formula, symmetry, system, functional, remark, result
pristine RuAl (110) facet, -, "Cl atom (in Cl4W; bonded to W, and to 2 Ru of the surface) of reacted WCl6 (split into Cl4W (on Al and Ru) and 2 × Cl (on Al and Ru)), adsorption density 1.00 nm⁻²", r2SCAN ΔSCF on r2SCAN+rVV10 geometries, "its lab check passed, but had no case like this; other products may be lower", binding energy E_b of the chlorine 2p3/2 level with respect to the Fermi energy after calibration to one experimental line 198.57 eV
ordered Hf0.5Zr0.5O2, Pc, "Hf vacancy neighboring H in an interstitial position (V_Hf–H_i), polar orthorhombic polymorph, Hf/Zr ordered in alternate (001) layers, net charge -3, local symmetry C1", HSE06 at r2SCAN's lattice, -, hydrogen–oxygen bond distance in the defect center 0.964 Å; d(H···O) from the defect H to the closest acceptor it faces 2.349 Å